Calculated properties

Within HSE06 hybrid DFT, the (01-11) surface of Ba5Nb4O15 in P-3m1 (ending in Ba over O, from the bulk band edges) is found to have an electron affinity of 1.42 eV.
BaYAuTeSe2(010) surface in Cmcm (outermost layer Ba, subsurface 2 Se) was studied in r2SCAN+rVV10, where its filled surface states above valence top equals 0.29 eV, its empty surface states below conduction bottom equals 0.15 eV and its tensile surface stress averaged over directions equals -0.2 N/m.
Within DD-RSH-CAM, interstitial Si in Si5O(PO4)6 in R-3 (remark: further charges may be stable) is found to have a transition level above valence band (+4/+2) of 2.51 eV, a transition level below conduction band (+4/+2) of 8.41 eV, a transition level above valence band (+2/0) of 6.29 eV, a transition level below conduction band (+2/0) of 4.63 eV, a transition level above valence band (0/-1) of 8.34 eV and a transition level below conduction band (0/-1) of 2.57 eV.
Zr3Fe3GaGe2(11-21) surface in P-62m (outermost layer FeGa, subsurface Zr) was studied in r2SCAN meta-GGA, where its work function equals 4.23 eV.
half-Heusler LiAlSi(100) surface (outermost layer half a plane of LiAl, subsurface Si, from the bulk band edges) was studied in HSE06 hybrid DFT, where its ionization potential equals 3.68 eV.
Sb_Te in OsTe2 in Pnnm (growth conditions giving the lowest defect formation energy) was studied in r2SCAN with HSE06 band edges (remark: further charges may be stable), where its formation energy with Fermi level at valence band top (charge -1) equals 0.70 eV.
N_O in In2O(PO4) in P-1 (2i position, fractional coordinates 0.21, 0.18, 0.71) was studied in r2SCAN with HSE06 band edges, where its unpaired electrons (charge +1) equals 0.00, its unpaired electrons (charge 0) equals 1 and its unpaired electrons (charge -1) equals 0.00.
Within r2SCAN meta-GGA, the (110) surface of Ag2ZnSnS4 in I-42m (ending in half a plane of Ag2S2 over ZnSnS2) is found to have a surface energy of 0.46 J/m2.
YAgSe2(001) surface in P2_12_12_1 (outermost layer Se, subsurface YAg, Se and Se, from the bulk band edges) was studied in HSE06 hybrid DFT, where its ionization potential equals 6.34 eV.
Within HSE06 hybrid DFT, MgCdS2(001) surface in P-4m2 (outermost layer half a plane of Cd, subsurface S and Cd, from the bulk band edges) is found to have an electron affinity of 3.34 eV.
W_Ta in LiNbO3-type LiTaO3 was studied in HSE06 hybrid DFT, where its transition level above valence band (+1/0) equals 4.04 eV, its transition level below conduction band (+1/0) equals 1.36 eV, its transition level above valence band (0/-1) equals 4.35 eV, its transition level below conduction band (0/-1) equals 1.06 eV, its transition level above valence band (-1/-2) equals 4.69 eV and its transition level below conduction band (-1/-2) equals 0.71 eV.
Within r2SCAN meta-GGA, Bi2PdO4(110) surface in P4/ncc (outermost layer half a plane of Bi, subsurface 2 O, from the bulk band edges) is found to have an electron affinity of 2.67 eV.